First-principles data

- (010) WTa surface [Cmmm], 9.3 Å film: DFT (PBE) vacuum work function 4.74 eV
- (11-20) ZnSiN$_2$ surface [R-3m], 7.1 Å film: DFT (PBEsol) surface energy σ 2.37 J/m²
- CrB$_2$, film, in (11-20) orientation,, about 7 Å thick, with W for the outermost Cr: DFT (PBEsol) D(E) averaged from about 0.2 eV below to about 0.2 eV above E$_F$ 0.695 states/eV per atom, largest single-site spin moment (m$_{max}$) 0.707 μ_B
- ZrTiNbN3 [Imm2], (010) surface, 8.8 Å film: DFT (PBEsol) average nearest-neighbor distance 2.121 Å, separation of the film's two opposite outermost atomic planes 6.748 Å, closest atom–atom distance 2.061 Å
- IrNa$_4$O$_4$ [I4/m]: DFT (PBE) net magnetization 0.33 Bohr magnetons per atom
- NbMoS2Se2 [P-6m2], neutral Mo vacancy, 24-atom cell: r2SCAN+rVV10 D(E) averaged from about 0.4 eV below to about 0.4 eV above E$_F$ 0.675 states/eV per atom
- (001) Bi$_4$GaIn$_3$ surface [I-42m], 9.8 Å film: PET-OMat-S (machine-learned potential) surface energy σ 0.13 J/m²
- LuYSi$_2$O$_7$ [C2]: DFT (PBEsol) (remark: doubtful: it includes the strain energy of another functional's geometry) formation energy per atom -3.25 eV/atom
- PtSrSb$_3$ [Fmm2]: MACE-MPA-0 (machine-learned potential) volume 27.8 Å³/atom
- Co$_3$Mn [Pm-3m]: DFT (PBEsol) (remark: doubtful) D(E) averaged from about 0.2 eV below to about 0.2 eV above E$_F$ 1.922 states/eV per atom, average v$_F$ 2.176 10⁵ m/s
- TaMoCN [P3m1], Sb substituting for Ta (site 3 of 3), 16.7% Sb: DFT (r2SCAN) D(E) averaged from about 0.4 eV below to about 0.4 eV above E$_F$ 0.376 states/eV per atom
- AlBN2, sheet: DFT (r2SCAN) electron affinity χ 1.63 eV